crystal  space group  system  theory  result
ordered AlP0.5As0.5  I-42d  -  HLE16  average electronic part of the relative permittivity 7.173; directionally averaged long-wavelength refractive index 2.678; birefringence (n_e − n_o) 0.000
LaNiO3  R-3c  substitutional Y on the La site, 1 in every 8 substituted  r2SCAN  D(E) averaged from about 0.4 eV below to about 0.4 eV above E_F 0.116 states/eV per atom; electron spin polarization in an energy window around E_F 92.13 %; cell spin magnetic moment 8 μ_B; maximum atom-resolved spin moment 1.029 μ_B